Within GGA-PBEsol, ordered Cd<sub>0.25</sub>Mg<sub>0.75</sub>S (space group Pmm2) is found to have a calculated band gap of 2.49 eV. BaPdO<sub>3</sub> (barium palladium oxide) (space group Pm-3m) was studied in WC, where its calculated band gap equals 0.00 eV. Within HSEsol, YTiIr2Al (space group I-4m2) is found to have a calculated band gap of 0.00 eV. Pt2CuIn (space group Fm-3m) was studied in r2SCAN meta-GGA, where its calculated band gap equals 0.00 eV. Ga<sub>5</sub>AlN<sub>6</sub> (gallium aluminum nitride) (space group Pmm2) was studied in HSE06 hybrid DFT, where its calculated band gap equals 3.31 eV. Within HSE06 hybrid DFT, zinc blende Si<sub>0.5</sub>Ge<sub>0.5</sub> (at 6 GPa) is found to have a calculated band gap of 1.03 eV. In experiments on Si0.5Ge0.5 (alloy, amorphous), the optical gap is 1.43 eV (film, hydrogenated a-Si,Ge:H, about 50 at.% Ge, magnetron sputtered, Tauc plot). In<sub>4</sub>NP<sub>2</sub>As (space group R3m) (at 6 GPa) was studied in DFT-LDA, where its calculated band gap equals 0.00 eV. TiPt<sub>2</sub>Se<sub>4</sub>Te<sub>2</sub> (space group P-3m1) was studied in HSE06 hybrid DFT, where its calculated band gap equals 0.00 eV. Within HSE06+D3(BJ), InGaO<sub>3</sub> (indium gallium oxide) (space group Cmc2<sub>1</sub>) is found to have a calculated band gap of 3.40 eV. Experimentally, InGaO3 (β-Ga2O3 type, C2/m) has a band gap of 3.3 eV (approximate). Within HSE06 hybrid DFT, SnPt<sub>2</sub>Se<sub>6</sub> (tin platinum selenide) (space group C2/m) is found to have a calculated band gap of 0.74 eV. Within r2SCAN meta-GGA, S (space group C222<sub>1</sub>) is found to have a calculated band gap of 1.86 eV. When S (Fddd) is measured, the band gap is 2.6 eV (300 K). Within HSE06 hybrid DFT, ScGaAl<sub>2</sub>N<sub>4</sub> (scandium gallium aluminum nitride) (space group Cm) (-3% uniaxial strain along [001]) is found to have a calculated band gap of 4.44 eV.